Calculated properties

## Ta0.733Ni0.267B (Cmcm), random alloy
r2SCAN meta-GGA results
formation energy from the elements: -0.56 eV per atom